Calculations on YCu2Br6 (C2/c) with r2SCAN+U+rVV10 yield a volume per atom of 29.2 Å³ per atom.